N3NbWZr (space group No. 164)
functional: SevenNet-l3i5 (machine-learned potential)
volume: 11 Å³/atom

BaF6Te (space group No. 12)
functional: PBEsol
density: 3.152 g/cm³
mean distance to the nearest neighbour: 2.142 Å
lattice constant a: 11.35 Å
lattice constant b: 6.572 Å
lattice constant c: 6.556 Å
β of the conventional cell: 125.3 °